α-aluminum oxide, complex of magnesium replacing aluminum and fluorine replacing oxygen, charge +1, spin 1/2, about C1 symmetry, nucleus: Al with 6 O at 1.82 to 2.08 Å, 2.08 Å from the atom with the most spin | r²SCAN on HSE06 geometries (remark: HSE06, which gave the structure, may spread the hole too far; the isotropic part lacks core polarization) | isotropic hyperfine parameter a for ²⁷Al: -8.42 MHz | ²⁷Al anisotropic hyperfine constant b (A∥ = a + 2b): 0.59 MHz